Task: estimate the r²SCAN result for NbPt3 (I4/mmm, tetragonal).
Answer: density of electronic states g(E) within roughly 0.4 eV on either side of the Fermi level 0.506 states/eV per atom